r2SCAN and r2SCAN+rVV10 predicts that GaInP₂S₈ [P222, #16] has a static dielectric constant κ of 5.6.
r2SCAN predicts that Sr6Sc2Al4O15 [C2] has a static dielectric constant κ of 16.0.
r2SCAN and r2SCAN+rVV10 gives Mg2HgSe3 [Cc] a static dielectric constant κ of 10.0.
r2SCAN predicts that Ca3GaAs3 [Pnma] has a static dielectric constant κ of 18.3.
r2SCAN predicts that Bi₅La₃O₁₂ [I4̄3m, #217] has a static dielectric constant κ of 18.9.
r2SCAN+U and HSE06 predicts that SrCuCoF6 [C2] has a static dielectric constant κ of 6.7.
r2SCAN predicts that GaO₅SbSr [C2/c, #15] has a static dielectric constant κ of 10.7.
r2SCAN+U and HSE06 gives ClMnO₆Se₂Sm [P1̄, #2] a static dielectric constant κ of 8.7.
r2SCAN gives ZnScAlS4 [Imma] a static dielectric constant κ of 13.2.
r2SCAN and HSE06 predicts that As₂Ba₂CuO₈ [C2/m, #12] has a static dielectric constant κ of 7.0.
r2SCAN+U and HSE06 predicts that Mn2VSbO6 [P21/c] has a static dielectric constant κ of 23.5.
r2SCAN predicts that CaH₂O₇P₂ [C2/c, #15] has a static dielectric constant κ of 5.9.
r2SCAN and r2SCAN+rVV10 gives wurtzite MgTe a static dielectric constant κ of 7.2. When it is measured, the static permittivity is 6.1 (β, wurtzite).
PBEsol+U predicts that CaLa2RhO6 [P21/c] has a static dielectric constant κ of 22.4.
r2SCAN predicts that MgCdS2 [P-4m2] has a static dielectric constant κ of 7.5.
r2SCAN+U and HSE06 predicts that CrO₆Se₂ [P2₁/c, #14] has a static dielectric constant κ of 15.6.
r2SCAN and HSE06 predicts that GeIrMgO₆ [P3̄1c, #163] has a static dielectric constant κ of 18.2.
r2SCAN and r2SCAN+rVV10 predicts that SrLaCuTe2S [Cmcm] has a static dielectric constant κ of 16.8.
r2SCAN and r2SCAN+rVV10 predicts that Ba4SnP4 [P42/nmc] has a static dielectric constant κ of 19.5.
r2SCAN gives Ba₂GeO₁₀Si₃ [P2₁, #4] a static dielectric constant κ of 8.0.
r2SCAN and r2SCAN+rVV10 predicts that InSiTe₃ [P3̄1m, #162] has a static dielectric constant κ of 17.2.
r2SCAN predicts that Ba2HfO2S2 [I4/mmm] has a static dielectric constant κ of 74.3.
r2SCAN and r2SCAN+rVV10 predicts that Ba₄ORbSb₃ [I4/mcm, #140] has a static dielectric constant κ of 14.6.
r2SCAN+U+rVV10 and HSE06 predicts that Al₂Cl₈Ti [C2/c, #15] has a static dielectric constant κ of 3.9.
r2SCAN predicts that BaO₇U₂ [I4₁/amd, #141] has a static dielectric constant κ of 17.6.
r2SCAN+rVV10 and HSE06 predicts that NiO₂Rb₃ [P4₂/mnm, #136] has a static dielectric constant κ of 12.5.
r2SCAN+U and HSE06 predicts that NiO₃Pt [R3̄, #148] has a static dielectric constant κ of 9.4.
r2SCAN predicts that CaCu₂Se₄Si [I4̄2m, #121] has a static dielectric constant κ of 10.3.
r2SCAN gives BiO₇Y₃ [P1̄, #2] a static dielectric constant κ of 17.5.
r2SCAN predicts that AgP₂ [P2₁/c, #14] has a static dielectric constant κ of 13.5.
r2SCAN and r2SCAN+rVV10 gives weissbergite (S₂SbTl) a static dielectric constant κ of 46.3. In the lab, it shows a static permittivity of 11.891 (300 K).
r2SCAN gives Ca₃Lu₄O₉ [R3, #146] a static dielectric constant κ of 15.9.